Computed values

## InGaZnO4 (P2/m), W on In's site next to a vacancy of In, Ga and Zn ordered in rows, charge +2, spin 1, on the In site with 6 O at a mean 2.19 Å and the In site with 6 O at a mean 2.19 Å, about C2 symmetry, nucleus: W with 6 O at 1.80 to 2.07 Å, part of the defect, 5.2 Å from the atom with the most spin
HSE06 hybrid DFT results
remark: transition-metal guests' couplings missed their lab check; the PAW potential made test molecules' isotropic parts too large; the isotropic part lacks core polarization; in a test radical the isotropic part was over 25% off the all-electron value
A_iso(¹⁸³W): 0.00 MHz

## amorphous indium gallium zinc oxide with an atomic ratio of In:Ga:Zn = 1:2:1, Ga atom (bonded to 4 O; 2.95 Å from the defect) at interstitial H (charge +1; as a hydroxyl; nearest metals Ga at 2.5 Å, In at 2.7 Å, Zn at 2.7 Å, In at 2.9 Å and Ga at 2.9 Å)
r2SCAN meta-GGA results
remark: not checked against measurements; a learned potential made the glass; without the cell's charged background, about 0.2 eV higher per unit of positive charge; with the core hole its sign may differ
initial-state Ga 1s core-level binding energy shift relative to the Ga average in the defect-free film: 0.26 eV
Ga 1s binding energy shift in the initial-state approximation, relative to the same atom without the defect: -0.02 eV

## the gas-phase dissociative ionization e⁻ + Sn(O)Me → SnO⁺ + CH3 + 2 e⁻
PBE0-D3(BJ)//ωB97X-D3(BJ) results
remark: not checked against measurements
thermochemical onset at 0 K: 10.15 eV

## amorphous indium-zinc oxide (5:1 In:Zn), O atom (of a hydroxyl; neighbours Zn at 2.03 Å (which has 5 O), In at 2.18 Å (6 O), In at 2.36 Å (6 O); H at 1.000 Å; 1.0 Å from the defect) at interstitial H (charge -1; as a hydroxyl; nearest metals Zn at 2.5 Å, In at 2.6 Å, In at 2.8 Å, In at 2.9 Å and In at 2.9 Å)
HSE06 ΔSCF on r2SCAN geometries results
remark: a learned potential made the glass; it may ionize in a larger cell; metals trap two of the electrons, and in HSE06 such forms are almost never as stable as charge +1; includes a lasting rearrangement of the glass; without the cell's charged background, about 0.2 eV higher per unit of positive charge
O 1s core-level shift (CLS) from the mean O binding energy in the pristine film: 0.90 eV

## gas-phase ion-pair formation e⁻ + AlMe2(vinyl) → AlMe2⁺ + C2H3⁻ + e⁻
CCSD(T)//ωB97X-D3(BJ) results
remark: not checked against measurements
thermochemical onset at 0 K: 9.45 eV

## a-Ta2O5 with a surface OH coverage of 4.7 per nm², reaction Mo(cht)(CO)3 → Mo(cht)(CO)2* + CO (Mo(cht)(CO)3 = tricarbonyl(cycloheptatriene)molybdenum), 1.27 nm² periodic slab, gas held at 10 Pa
transition-state theory on HSE06-D3(BJ)//r2SCAN+rVV10 results
remark: r2SCAN+rVV10 missed its lab check on sticking probabilities; one patch of a glass that a learned potential made; other bonds change too; the slab has a lower form
log10 of the net turnover frequency in s⁻¹ at 150 °C, neglecting competing reactions: -9.2
log10 of the net turnover frequency in s⁻¹ at 250 °C, neglecting competing reactions: -5.5
log10 of the net turnover frequency in s⁻¹ at 350 °C, neglecting competing reactions: -4.8
log10 of the net turnover frequency in s⁻¹ at 450 °C, neglecting competing reactions: -4.5

## the reaction Al(acac)(CH3)* → Al(CH3)* + acac* on Rh(211), acac: acetylacetonate
r2SCAN+rVV10//rev-vdW-DF2 results
remark: the same calculation in rev-vdW-DF2 missed its lab check; DFT didn't follow the whole path; the slab's lower magnetic state isn't used
activation barrier relative to the adsorbed reactant: 1.36 eV

## bixbyite In2O3(111) hydroxylated to 3.4 bridging OH groups per nm², band of the bend of OH bonded to two In (one mode per cell) at the reacting site before the step O-H* + SiMe3(NMe2) → O-SiMe3* + HNMe2, 1.8 nm² supercell
DFT (PBEsol) results
remark: not checked against measurements
integrated IR absorption intensity per cell, polarised along the surface normal: 0.1 km/mol

## amorphous indium-zinc oxide (1:3 In:Zn), Zn atom (neighbours O at 1.88, 1.90 and 2.39 Å; H at 1.75 Å; nearest metal Zn at 2.70 Å; 1.75 Å from the defect) at an O vacancy holding one H (charge +1; as H on metal; the missing O was bonded to 2 In and 2 Zn; nearest metals In at 2.1 Å, Zn at 2.2 Å, In at 2.5 Å, Zn at 2.7 Å and Zn at 2.7 Å)
HSE06 on r2SCAN geometries results
remark: such values missed their lab check; a learned potential made the glass; the sign means little, as η is near 1
⁶⁷Zn NMR quadrupolar coupling parameter C_Q: -40.7 MHz
EFG tensor asymmetry: 0.89

## half-monolayer (2×1) phase of O in triply coordinated sites on Mo(110), C atom (bonded to H and 2 C; C-C 1.39 to 1.46 Å) of intact adsorbed MgCp2, adsorbate coverage of 0.89 per nm²
r2SCAN on r2SCAN+rVV10 geometries results
remark: partly dissociated, with a bond stretched by over 18%
ground-state QTAIM charge of C: -0.17 e
Bader charge on C in the core-hole state, including the charge of the hole: -1.25 e
change in adsorbate Bader electron population from the ground state to the core-hole state (overestimates electron transfer): 0.67

## monoclinic HfO2, point defect Ta_i, charge 0, spin 1/2, about C1 symmetry, nucleus: Hf with 7 O at 2.03 to 2.26 Å, 5.19 Å from the atom with the most spin
HSE06 hybrid DFT results
remark: hardly checked against measurements for such a metal; the orbital term is left out, and may be large; the isotropic part lacks core polarization
¹⁷⁷Hf principal hyperfine coupling constant (smallest in magnitude): 10.4 MHz
intermediate-magnitude principal value of the ¹⁷⁷Hf hyperfine tensor: 10.6 MHz
largest-magnitude principal value of the ¹⁷⁷Hf hyperfine tensor: 11.9 MHz

## ScAl3 (No. 221), free-standing (100) slab, 0.61 nm thick,, 3 atomic planes, Al termination on each side, ordered Cl adsorption on the top surface at 6 atoms nm⁻², [010] transport at 300 K, from projections onto atom-centered spheres
r2SCAN meta-GGA results
ballistic conductance fraction on the Cl adatoms: 6.4 %
relative contribution of atomic layer 1 from the top (aluminum) to the ballistic conductance: 17.7 %
fraction of the ballistic conductance carried by layer 2 from the top (Al/Sc): 48.3 %
relative contribution of atomic layer 3 from the top (aluminum) to the ballistic conductance: 27.7 %

## Co(acac)3/SiH3N(CH3)2 thermal ALD process for CoSi2 on Si-terminated CoSi2(111), doses: 10 Pa for 2 s then 100 Pa for 10 s, with 5 s purges, acac: acetylacetonate
a mean-field microkinetic model on r2SCAN+rVV10//rev-vdW-DF2 (worse than guessing on published processes) results
remark: this model missed its lab check; growth from the precursor alone may be false; the model has no sink for the precursor's carbon, so any that stays limits growth; no growth of CoSi2, with solid C favoured; that may be false, as this functional puts deposition too far uphill
net growth per cycle (GPC) of Co at 200 °C: 0.00 atoms/nm²
net growth per cycle (GPC) of Si at 200 °C: 0.00 atoms/nm²
net growth per cycle (GPC) of Co at 300 °C: 0.00 atoms/nm²
net growth per cycle (GPC) of Si at 300 °C: 0.00 atoms/nm²
net growth per cycle (GPC) of Co at 400 °C: 0.00 atoms/nm²
net growth per cycle (GPC) of Si at 400 °C: 0.00 atoms/nm²

## single Co adatom on the Cu(100) surface alloy with 25 at.% Si in the outermost layer
DFT (PBEsol) results
remark: not checked against measurements; the adatom is metastable, as it's lower once it enters or rearranges the surface; the added element's arrangement is assumed
lowest hopping diffusion barrier: 1.348 eV
Ea (exchange mechanism, adatom with surface atom): 0.120 eV

## CH3 adsorption complex on OH-covered amorphous Al2O3, with 7.2 OH groups/nm², molecularly adsorbed at 0.90 per nm²
HSE06-D3//r2SCAN+rVV10 results
remark: not checked against measurements; one small patch, and a learned potential made the glass; the surface is metastable, as it has a lower form
E_ads (negative for stable adsorption): -0.34 eV

## polar orthorhombic (Pca21) ZrO2 with Ba on 6.25% of the cation sites and compensating vacancies on 3.12% of the O sites, (001) film at 0% biaxial strain, one quasi-random Zr30Ba2O62 cell, single domain, axis 1 the long one and 3 along the polarization as counted from fluorite
DFT (PBEsol) results
remark: not checked against measurements
d33,f (clamped film, out-of-plane): -5.48 pm/V

## initially bare α-quartz SiO2(0001), closed by siloxane bridges, after adsorbing 7.0 HBr per nm², 1.44 nm² cell
r2SCAN+rVV10 results
remark: a rebuilt layer, which a real surface needn't reach; from a provisional projection
arithmetic mean of the H-O ICOHP over added H atoms bonded to 1 O: -8.65 eV
average H–O ICOBI of added H atoms coordinated to 1 O: 0.71

## Bi solute atom in the Σ9 (221)/[1-10] symmetric tilt GB of face-centred cubic Au, one solute per 0.77 nm² of boundary area
RPBE results
remark: only its sign in r2SCAN was checked against measurements
change in Griffith work of interfacial separation per solute atom (Rice-Wang, negative if embrittling), solute at the energetically preferred site on either fracture surface: -0.69 eV

## dimerized Si(100)-(2×1), θ(H) = 1 ML, one H on every dimer atom, reaction Si-H* + BCl3 → Si-BCl2* + HCl (ligand exchange on a hydrogen-ended surface), surface cell area 1.18 nm²
r2SCAN+rVV10 results
remark: not checked against measurements
activation energy from the adsorbed state: 1.45 eV
apparent barrier referenced to separated reactants: 1.20 eV
ΔE‡_rev (adsorbed products): 0.79 eV
overall kinetic barrier for reaction and desorption (largest cumulative climb between any state and a later one): 1.45 eV

## first intermediate species in the mechanism by which HF2⁻ splits the Si–O linkage of Si(OSiH3)(OH)2–OH (a molecular cluster model of SiO2) in water, 3 further explicit waters, etchant at 1 mol/L, associative path; at this point: adduct
B3LYP-D4/C-PCM results
d(Si–O) for the bond to the leaving group: 1.692 angstrom
new-bond length d(Si–F): 1.759 angstrom
angle between the newly formed bond and the leaving-group bond: 89 deg

## decomposition of surface-bound C2H4 to 2 surface-bound CH2 fragments on the Ru(0001) facet
r2SCAN+rVV10//rev-vdW-DF2 results
remark: not checked against measurements
reaction energy E_rxn, non-interacting separate adsorbates: -0.16 eV

## Ga2O3 in the amorphous state, Ga atom (bonded to 4 O; 3.78 Å from the defect) at interstitial H (charge -1; as a hydroxyl; nearest metals Ga at 2.5 Å, Ga at 2.6 Å, Ga at 2.6 Å, Ga at 2.7 Å and Ga at 3.0 Å)
HSE06 on r2SCAN geometries results
remark: such values missed their lab check; a learned potential made the glass; metals trap two of the electrons, and in HSE06 such forms are almost never as stable as charge +1
⁷¹Ga QCC (C_Q): -10.7 MHz

## wurtzite-type ZnO containing Ti at 4.17% of cation sites and charge-balancing cation vacancies at 4.17% of cation sites, zero stress, one Zn44Ti2O48 special quasirandom structure (SQS)
r2SCAN+rVV10 results
remark: not checked against measurements
piezoelectrically stiffened longitudinal sound velocity along the c axis: 6.06 km/s

## β-Si3N4, point defect V_Si, spin-polarized, total moment 1 μB at charge state -3 and 0 μB at charge state -4
HSE06 hybrid DFT results
remark: an unsure charge correction; such values missed their lab check
relaxation energy in charge state -3, from the equilibrium geometry of charge state -4: 0.78 eV
electron–phonon coupling strength (Huang–Rhys factor) in charge state -3, from the geometry of charge state -4: 12
effective phonon energy at charge -3, -3/-4 configuration coordinate: 56 meV
relaxation energy in charge state -4, from the equilibrium geometry of charge state -3: 0.88 eV
electron–phonon coupling strength (Huang–Rhys factor) in charge state -4, from the geometry of charge state -3: 13
effective phonon energy at charge -4, -3/-4 configuration coordinate: 60 meV

## aqueous oxidation of the Si-H bond of Si(BH3⁻)(SiH3)(OH)-H (a cluster model of silicon with boron) by HO2⁻, 3 extra explicit H2O, [etchant] = 1 M, multistep oxidation pathway
LC-ωPBE-D3(BJ)/SMD//B3LYP-D4 results
remark: this method missed its lab check; continuum solvation is poor at so high a charge
relative Gibbs energy of the pre-reactive complex (25 °C, separated reactants as zero): 19.5 kJ/mol
Gibbs free energy change at 25 °C from the separated reactants to transition state 1 (Si-O bond-forming step): 46.1 kJ/mol
ΔG of the adduct intermediate with respect to the separate reactants at 25 °C: 42.9 kJ/mol
ΔG(25 °C) for separated reactants → TS2 (Si–H and O–O cleavage with H–O formation and H transfer): 116.7 kJ/mol
relative free energy of the product complex (PC) at 25 °C, with the sum of the isolated reactants set to zero: -422.0 kJ/mol

## cleavage of the Ge–F bond in Ge(OH)3-F by aqueous HCl, 3 extra explicit H2O, [preassociated etchant] = 1 M, associative mechanism
ωB97M-V/C-PCM//B3LYP-D4 results
remark: this method missed its lab check
free energy of activation ΔG_act (25 °C, max. rise from reactants or any prior minimum): 29.1 kJ/mol
decadic logarithm of the Eyring–Polanyi rate per bond in s⁻¹ at 25 °C with the pre-formed etchant complex at 1 mol dm⁻³: 7.7

## cod adsorbed on Si-terminated PtSi(011) (axes b < a < c), cod: 1,5-cyclooctadiene
detailed balance with unit sticking on r2SCAN+rVV10//rev-vdW-DF2 results
remark: the same calculation in rev-vdW-DF2 missed its lab check on binding energies
lg(k_des/s⁻¹) at T = 200 °C: -5.6
lg(k_des/s⁻¹) at T = 300 °C: -1.4
lg(k_des/s⁻¹) at T = 400 °C: 1.4

## P42/nmc-phase HfO2 with 6.25% La and 6.25% Al cation substitution, compensated by vacancies on 3.12% of the O sites, zero stress, one Hf28La2Al2O62 special quasirandom structure (SQS)
HSE06 hybrid DFT results
remark: not checked against measurements; the tetragonal cell is distorted, and is tetragonal only on average
pseudocubic lattice parameter, shortest axis: 5.091 angstrom
intermediate pseudo-cubic cell parameter: 5.102 angstrom
largest pseudocubic lattice parameter: 5.163 angstrom

## gas-phase dissociative electron attachment e⁻ + EtCOMe → CH3CO⁻ + C2H5, parent molecule: 2-butanone
B2GP-PLYP-D3(BJ)//ωB97X-D3(BJ) results
remark: not checked against measurements
thermochemical onset at 0 K: 3.12 eV

## TiN(100) (clean surface), reaction Ru(dmbd)(CO)3 → Ru(CO)3* + dmbd* (Ru(dmbd)(CO)3 = tricarbonyl(2,3-dimethylbutadiene)ruthenium) at a full inhibitor layer of acetylacetone (enol) (bound by Hacac → C5H7O2* + ½ H2; 3.4 per nm²), less one molecule per cell,, 1.78 nm² periodic slab, gas held at 10 Pa
transition-state theory on optB88-vdW//r2SCAN+rVV10 results
remark: not checked against measurements; from a constrained structure, not a true saddle; its electronic state is in doubt; with estimated vibrations
log10 of the forward rate constant from the adsorbed state (s⁻¹) at 250 °C: -14.9

## reaction SiCl2(OH2)(g) + e⁻ → SiCl2⁻(g) + H2O(g)
B2GP-PLYP-D3(BJ)//ωB97X-D3(BJ) results
remark: not checked against measurements
thermochemical onset at 0 K: -0.74 eV

## cleavage of the Si–N bond in the silicon nitride model cluster Si(NHSiH3)2(OH)-NHSiH3 by aqueous HF2⁻ in the presence of NH4⁺, 3 extra explicit H2O, [preassociated etchant] = 1 M, associative mechanism
B3LYP-D4/C-PCM results
remark: this method missed its lab check; ωB97M-V's Si-N barriers are far below those from measured etch rates
free-energy increase ΔG at 25 °C between the two states identified by ωB97M-V as setting the barrier: 63.2 kJ/mol